Formula & Space group & Case & Method & Net moment [μB per atom] \\
\hline
ZnCoBa$_2$O$_2$S$_2$ & P3m1, No. 156 & +2.4% biaxial strain in the (0001) plane & LAK & 0.38 \\